{"formula": "La6In5Al", "sg": "Immm", "xc": "r²SCAN", "nearest neighbours (La–Al) [Å]": 3.35, "nearest neighbours (La–In) [Å]": 3.38}
{"formula": "monoclinic CsCd3Br7", "sg": "C2/m, No. 12", "xc": "r2SCAN+rVV10", "mean electron mass [electron masses]": 0.34}
{"formula": "FeCoAs6", "sg": "C2/m", "xc": "r²SCAN", "nearest neighbours (Co–As) [Å]": 2.34, "nearest neighbours (Fe–As) [Å]": 2.36}
{"formula": "triclinic C8H12ClN3O", "sg": "P-1, No. 2", "xc": "HSE06", "calculated band gap [eV]": 4.65}
{"formula": "Ti4NiPd", "sg": "P4/mmm", "xc": "r²SCAN", "reflectance (450 nm) [%]": 53, "reflectance (550 nm) [%]": 59, "reflectance (633 nm) [%]": 60, "reflectance (650 nm) [%]": 61}
{"formula": "rhombohedral La3Ni7Cu2", "sg": "R-3m, No. 166", "xc": "r²SCAN", "reflectance (450 nm) [%]": 54, "reflectance (550 nm) [%]": 55, "reflectance (633 nm) [%]": 59, "reflectance (650 nm) [%]": 59}
{"formula": "cubic Ta6IrSn", "sg": "Pm-3, No. 200", "xc": "r²SCAN", "energy of formation [eV per atom]": -0.25}
{"formula": "rhombohedral Ba3Y3ScSe8", "sg": "R-3m, No. 166", "xc": "r2SCAN+rVV10", "states at the Fermi level per eV per atom of its element (Ba 5d)": 0.47, "states at the Fermi level per eV per atom of its element (Y 4d)": 0.62, "states at the Fermi level per eV per atom of its element (Sc 3d)": 0.65, "states at the Fermi level per eV per atom of its element (Se 4p)": 0.042}
{"formula": "monoclinic CaAg2Ge", "sg": "Cm, No. 8", "xc": "r²SCAN", "nearest neighbours (Ag–Ge) [Å]": 2.60, "nearest neighbours (Ge–Ge) [Å]": 2.65, "nearest neighbours (Ag–Ag) [Å]": 2.75, "nearest neighbours (Ca–Ag) [Å]": 2.97, "nearest neighbours (Ca–Ge) [Å]": 3.07}
{"formula": "monoclinic CsRbNiCl4", "sg": "P21/m, No. 11", "xc": "HSE06", "sizes of the largest moments within atomic spheres (Ni) [μB]": 1.67}
{"formula": "trigonal SrMgPt2Al2", "sg": "P-3m1, No. 164", "xc": "r²SCAN", "mean Bader charge (Sr) [e]": 1.43, "mean Bader charge (Mg) [e]": 1.60, "mean Bader charge (Pt) [e]": -3.05, "mean Bader charge (Al) [e]": 1.54}
{"formula": "monoclinic Sr4Zr4O11", "sg": "Pm, No. 6", "xc": "r²SCAN", "shear modulus [GPa]": 80.2, "Young's modulus [GPa]": 202, "Poisson ratio": 0.26, "density [g/cm³]": 5.32, "hydrostatic bulk modulus [GPa]": 138, "universal anisotropy index": 0.06}
{"formula": "orthorhombic CuFeBr4", "sg": "C2221, No. 20", "xc": "r2SCAN+U+rVV10", "energy of formation [eV per atom]": -0.54}
{"formula": "orthorhombic Y5ZrRh6", "sg": "Immm, No. 71", "xc": "r²SCAN", "electrons per atom (filled shells, Y 4d)": 2.0, "band centre from the Fermi level (filled shells, Y 4d) [eV]": -2.66, "electrons per atom (filled shells, Zr 4d)": 2.8, "band centre from the Fermi level (filled shells, Zr 4d) [eV]": -2.88, "electrons per atom (filled shells, Rh 4d)": 8.4, "band centre from the Fermi level (filled shells, Rh 4d) [eV]": -2.64}
{"formula": "orthorhombic C6H5CuOS", "sg": "P212121, No. 19", "xc": "HSE06", "calculated band gap [eV]": 2.38}
{"formula": "trigonal PtTeSe", "sg": "P3m1, No. 156", "xc": "r2SCAN+rVV10", "permittivity at 633 nm (ε1)": 5.1, "permittivity at 633 nm (ε2)": 27}